Computed values

Crystal & Symmetry & Functional & Remark & Excess enthalpy over a mechanical mixture of C2/m Rb$_{2}$CdZn$_{2}$O$_{4}$ and C2/m Cs$_{2}$CdZn$_{2}$O$_{4}$ [meV/atom] \\
\hline
CsRbCdZn2O4 & Cm & DFT-LDA & doubtful: it includes the strain energy of another functional's geometry & 3.966 \\